CuI (F-43m), in shear on (111) along [11-2], other stresses relaxed
functional: r²SCAN
distance between the Cu-I neighbours that the load stretches most (at 0% shear strain): 2.604 Å
distance between the Cu-I neighbours that the load stretches most (at 1.4% shear strain): 2.607 Å
distance between the Cu-I neighbours that the load stretches most (at 3.5% shear strain): 2.606 Å
distance between the Cu-I neighbours that the load stretches most (at 7% shear strain): 2.609 Å
distance between the Cu-I neighbours that the load stretches most (at 10.5% shear strain): 2.613 Å
distance between the Cu-I neighbours that the load stretches most (at 14% shear strain): 2.618 Å